1. AgCo4Ni3 in #156: HSE (remark: doubtful: the cell isn't fully relaxed) formation energy from the elements -0.01 eV atom⁻¹
2. Ti2VMoS8 in #25: rev-vdW-DF2 formation energy from the elements -1.16 eV atom⁻¹